Computed values

[RPBE ΔSCF on r²SCAN+rVV10 geometries] clean Cu(110), surface Cu atom (bonded to 7 Cu, and to Cl of the adsorbate; 0.1 Å above the adsorbate-free surface's top heavy atom; one of 2 alike) beside the adsorbed product of the step SiH2Cl2 → SiH2Cl* + Cl*, at a coverage of 0.93/nm² (remark: its lab check passed, but had no case like this; the product may have lower forms): core-level Cu 2p3/2 binding energy (from the Fermi level, calibrated to one measured line) = 932.39 eV, core-level Cu 2p3/2 binding-energy shift (relative to the substrate's own line) = -0.42 eV